DFT results

hybrid DFT (HSE06) predicts that Cu2MgSiSSe3 (Cm) (-1.6% biaxial strain in the (001) plane) has a me* of 0.20 mₑ.

rMS-RPBEl predicts that CuPtW2Nb4 (R-3m) has a density of states within about 0.2 eV of the Fermi energy of 0.998 states/eV per atom.

DFT-PBEsol gives In3Rh4Sc (R-3m) a formation energy from the elements of -0.64 eV per atom.

v2-sregTM gives Ta4Mo2C3 (P3m1) a density of states within about 0.2 eV of the Fermi energy of 0.344 states/eV per atom.